Simulation summary

Ir(111), with a quarter layer of O in fcc hollows (2×2), C atom (bonded to 2 C and 2 Co) of intact adsorbed dicobalt hexacarbonyl tert-butylacetylene, coverage 0.98 per nm² | r²SCAN+rVV10 (remark: at best metastable, as a reacted form is lower) | shortest bond length C-C 1.38 Å | longest bond length C-C 1.52 Å | shortest bond length C-Co 1.96 Å | longest bond length C-Co 1.98 Å | height above the adsorbate-free surface's top heavy atom 2.3 Å
α-cristobalite SiO2(101) with 2.4 OSiMe3 and 2.4 OH per nm², C atom (in a molecule with no bond to the surface; bonded to 2 C and N) of intact adsorbed aniline, coverage 0.61 per nm² | r²SCAN+rVV10 (remark: one of several forms of this termination) | shortest bond length C-C 1.39 Å | longest bond length C-C 1.40 Å | bond length C-N 1.41 Å | height above the adsorbate-free surface's top heavy atom -0.4 Å
unpassivated silicon (100) in the p(2×2) tilted-dimer structure, C atom (bonded to 3 C) of intact adsorbed Pt(MeCp)Me3, areal coverage of 0.85 per square nanometer | r²SCAN+rVV10 (remark: partly dissociated, with a bond stretched by over 18%; at best metastable, as a reacted form is lower) | shortest bond length C-C 1.37 Å | longest bond length C-C 1.49 Å | height above the adsorbate-free surface's top heavy atom 2.9 Å
bare (110)-oriented molybdenum surface, C atom (bonded to 2 C and F, and to 2 Mo of the surface) of intact adsorbed hexafluorobutadiene, areal coverage of 0.89 per square nanometer | r²SCAN+rVV10 (remark: at best metastable, as a reacted form is lower) | shortest bond length C-C 1.43 Å | longest bond length C-C 1.52 Å | bond length C-F 1.54 Å | shortest bond length C-Mo (to the surface) 2.31 Å | longest bond length C-Mo (to the surface) 2.33 Å | height above the adsorbate-free surface's top heavy atom 1.9 Å
bare RuAl(110), C atom (in C14H17Ru; bonded to 2 C and Ru, and to Ru of the surface) of reacted Ru(EtCp)2 (split into C14H17Ru (on Al and Ru) and H (on Ru)), coverage 1.00 per nm² | r²SCAN+rVV10 (remark: other products may be lower) | shortest bond length C-C 1.44 Å | longest bond length C-C 1.46 Å | bond length C-Ru 2.36 Å | bond length C-Ru (to the surface) 2.05 Å | height above the adsorbate-free surface's top heavy atom 1.8 Å
monoclinic ZrO2(-111) hydroxylated to 4.5 bridged OH groups/nm², C atom (in C5H9O2; bonded to 4 C) of reacted tBuCOOH (split into C5H9O2 (on Zr) and H (on O)), areal coverage of 0.75 per square nanometer | r²SCAN+rVV10 (remark: other products may be lower) | shortest bond length C-C 1.52 Å | longest bond length C-C 1.54 Å | height above the adsorbate-free surface's top heavy atom 2.6 Å